DFT results

Q: What does r2SCAN give for Sr12Cu5In in Immm?
A: The mean net atomic charge of Cu from Bader analysis is -1.62 e and the mean net atomic charge of In from Bader analysis is -2.72 e.

Q: What does r2SCAN give for Mg2Ir2In in Immm, No. 71?
A: The mean net atomic charge of Mg from Bader analysis is 1.60 e, the mean net atomic charge of Ir from Bader analysis is -1.80 e and the mean net atomic charge of In from Bader analysis is 0.38 e.

Task: estimate the r2SCAN result for La2Sc2O in P4/mmm, No. 123.
Answer: mean net atomic charge of La from Bader analysis 0.59 e, mean net atomic charge of Sc from Bader analysis 0.15 e and mean net atomic charge of O from Bader analysis -1.48 e

Task: estimate the r2SCAN result for rhombohedral barium cerate.
Answer: mean net atomic charge of Ba from Bader analysis 1.57 e, mean net atomic charge of Ce from Bader analysis 2.32 e and mean net atomic charge of O from Bader analysis -1.30 e

Q: What does r²SCAN+rVV10 give for Tl3InAt4 in I4/mmm, No. 139?
A: The mean net atomic charge of Tl from Bader analysis is 0.52 e, the mean net atomic charge of In from Bader analysis is 0.56 e and the mean net atomic charge of At from Bader analysis is -0.53 e.

Task: estimate the r2SCAN result for MgFeRhPt in F-43m, No. 216.
Answer: mean net atomic charge of Mg from Bader analysis 1.61 e, mean net atomic charge of Fe from Bader analysis 0.75 e, mean net atomic charge of Rh from Bader analysis -0.87 e and mean net atomic charge of Pt from Bader analysis -1.50 e

Q: What does r²SCAN+rVV10 give for C5H4Cl2N2O in Pna21?
A: The mean net atomic charge of C from Bader analysis is 0.75 e, the mean net atomic charge of H from Bader analysis is 0.08 e, the mean net atomic charge of O from Bader analysis is -1.17 e, the mean net atomic charge of N from Bader analysis is -1.28 e and the mean net atomic charge of Cl from Bader analysis is -0.17 e.

Task: estimate the r²SCAN+rVV10 result for ordered Ba0.5Sr0.5Br2 in R-3m, No. 166.
Answer: mean net atomic charge of Ba from Bader analysis 1.58 e, mean net atomic charge of Sr from Bader analysis 1.63 e and mean net atomic charge of Br from Bader analysis -0.80 e

Q: What does r2SCAN give for CuAu3Ge in P21/m?
A: The mean net atomic charge of Cu from Bader analysis is 0.36 e, the mean net atomic charge of Au from Bader analysis is -0.27 e and the mean net atomic charge of Ge from Bader analysis is 0.45 e.

Q: What does r2SCAN give for Pt4Sb in Imma, No. 74?
A: The mean net atomic charge of Pt from Bader analysis is -0.27 e and the mean net atomic charge of Sb from Bader analysis is 1.08 e.

Q: What does r2SCAN give for Bi2(AsO5)(OH) in Cm, No. 8?
A: The mean net atomic charge of Bi from Bader analysis is 1.99 e, the mean net atomic charge of H from Bader analysis is 0.61 e, the mean net atomic charge of As from Bader analysis is 2.79 e and the mean net atomic charge of O from Bader analysis is -1.23 e.

Task: estimate the r2SCAN result for Ca2MgPd in P4/mmm.
Answer: mean net atomic charge of Ca from Bader analysis 1.27 e, mean net atomic charge of Mg from Bader analysis -0.75 e and mean net atomic charge of Pd from Bader analysis -1.78 e

Q: What does r²SCAN+rVV10 give for Ba3Al2Bi4 in C2/c, No. 15?
A: The mean net atomic charge of Ba from Bader analysis is 1.30 e, the mean net atomic charge of Al from Bader analysis is 1.38 e and the mean net atomic charge of Bi from Bader analysis is -1.67 e.

Q: What does r2SCAN give for Ti2Ni2SnSb in I-42d, No. 122?
A: The mean net atomic charge of Ti from Bader analysis is 1.38 e, the mean net atomic charge of Ni from Bader analysis is -1.00 e, the mean net atomic charge of Sn from Bader analysis is -0.30 e and the mean net atomic charge of Sb from Bader analysis is -0.46 e.

Task: estimate the r2SCAN result for Ti2WPt in P4/mmm, No. 123.
Answer: mean net atomic charge of Ti from Bader analysis 1.34 e, mean net atomic charge of W from Bader analysis -1.11 e and mean net atomic charge of Pt from Bader analysis -1.58 e

Task: estimate the r²SCAN+rVV10 result for PtGeS3 in C2/m, No. 12.
Answer: mean net atomic charge of Pt from Bader analysis 0.28 e, mean net atomic charge of Ge from Bader analysis 1.37 e and mean net atomic charge of S from Bader analysis -0.55 e

Q: What does r²SCAN+rVV10 give for CsPaSe2Cl in P21/m, No. 11?
A: The mean net atomic charge of Cs from Bader analysis is 0.83 e, the mean net atomic charge of Pa from Bader analysis is 2.17 e, the mean net atomic charge of Se from Bader analysis is -1.14 e and the mean net atomic charge of Cl from Bader analysis is -0.73 e.

Task: estimate the r2SCAN result for Sc3Ru3Ge2Si in P-62m.
Answer: mean net atomic charge of Sc from Bader analysis 1.58 e, mean net atomic charge of Ru from Bader analysis -0.95 e, mean net atomic charge of Ge from Bader analysis -1.12 e and mean net atomic charge of Si from Bader analysis 0.36 e

Q: What does r²SCAN+rVV10 give for C7H5N4Tl in C2/c, No. 15?
A: The mean net atomic charge of Tl from Bader analysis is 0.79 e, the mean net atomic charge of C from Bader analysis is 0.12 e, the mean net atomic charge of N from Bader analysis is -0.48 e and the mean net atomic charge of H from Bader analysis is 0.05 e.

Q: What does r2SCAN give for Sr3Sn4Bi in I4/mcm, No. 140?
A: The mean net atomic charge of Sr from Bader analysis is 1.37 e, the mean net atomic charge of Sn from Bader analysis is -0.65 e and the mean net atomic charge of Bi from Bader analysis is -1.52 e.

Q: What does r2SCAN give for ZrNi2Ir in P4/mmm, No. 123?
A: The mean net atomic charge of Zr from Bader analysis is 1.70 e, the mean net atomic charge of Ni from Bader analysis is -0.27 e and the mean net atomic charge of Ir from Bader analysis is -1.15 e.

Task: estimate the r²SCAN+rVV10 result for Cs2Sr3Cl8 in C2/m, No. 12.
Answer: mean net atomic charge of Cs from Bader analysis 0.88 e, mean net atomic charge of Sr from Bader analysis 1.62 e and mean net atomic charge of Cl from Bader analysis -0.83 e

Task: estimate the r2SCAN result for KZn4As2P in P4/mmm, No. 123.
Answer: mean net atomic charge of K from Bader analysis 0.82 e, mean net atomic charge of Zn from Bader analysis 0.59 e, mean net atomic charge of As from Bader analysis -0.99 e and mean net atomic charge of P from Bader analysis -1.18 e

Q: What does r2SCAN give for CoPdAs6 in C2/m, No. 12?
A: The mean net atomic charge of Co from Bader analysis is 0.17 e, the mean net atomic charge of Pd from Bader analysis is -0.13 e and the mean net atomic charge of As from Bader analysis is -0.01 e.

Task: estimate the r²SCAN+rVV10 result for C40H20F10O6 in P-1.
Answer: mean net atomic charge of C from Bader analysis 0.31 e, mean net atomic charge of H from Bader analysis 0.07 e, mean net atomic charge of O from Bader analysis -1.17 e and mean net atomic charge of F from Bader analysis -0.67 e

Task: estimate the r2SCAN result for ScNiZn4 in C2/m, No. 12.
Answer: mean net atomic charge of Sc from Bader analysis 1.56 e, mean net atomic charge of Ni from Bader analysis -0.89 e and mean net atomic charge of Zn from Bader analysis -0.17 e

Q: What does r²SCAN+rVV10 give for Cs3AuBrF in P21/m, No. 11?
A: The mean net atomic charge of Cs from Bader analysis is 0.83 e, the mean net atomic charge of Au from Bader analysis is -0.79 e, the mean net atomic charge of Br from Bader analysis is -0.83 e and the mean net atomic charge of F from Bader analysis is -0.87 e.

Task: estimate the r²SCAN+U result for CaNiGe2O6 in C2/c.
Answer: mean net atomic charge of Ca from Bader analysis 1.64 e, mean net atomic charge of Ni from Bader analysis 1.39 e, mean net atomic charge of Ge from Bader analysis 2.45 e and mean net atomic charge of O from Bader analysis -1.32 e

Task: estimate the r2SCAN result for Re4Al11 in P-1, No. 2.
Answer: mean net atomic charge of Re from Bader analysis -4.88 e and mean net atomic charge of Al from Bader analysis 1.77 e

Q: What does r2SCAN give for BiSF in P63mc, No. 186?
A: The mean net atomic charge of Bi from Bader analysis is 1.69 e, the mean net atomic charge of S from Bader analysis is -0.88 e and the mean net atomic charge of F from Bader analysis is -0.80 e.

Task: estimate the r²SCAN+U result for Li3MnCl6 in P21/c.
Answer: mean net atomic charge of Li from Bader analysis 0.92 e, mean net atomic charge of Mn from Bader analysis 1.62 e and mean net atomic charge of Cl from Bader analysis -0.73 e

Task: estimate the r2SCAN result for Rh2Pt8Sn in C2/m, No. 12.
Answer: mean net atomic charge of Rh from Bader analysis 0.25 e, mean net atomic charge of Pt from Bader analysis -0.22 e and mean net atomic charge of Sn from Bader analysis 1.27 e